Simulation summary

| formula | symmetry | case | theory | remark | ionization potential [eV] |
|---|---|---|---|---|---|
| tetragonal CrTaO4(100) | I41md, No. 109 | - | r²SCAN | - | 6.5 |
| TmCoO3 | Pnma | (121) surface, no spin | r2SCAN+U | 4f levels left out | 6.2 |
| cubic TlUO3(100) | Pm-3m, No. 221 | - | r²SCAN | - | 3.8 |
| In3AlP4 | I-42m | (102) surface | r²SCAN | - | 5.6 |